First-principles data

formula, space group, functional, magnetic moment [μB/atom]
Zr4TiN5, C2/m, DFT-r2SCAN, 0.00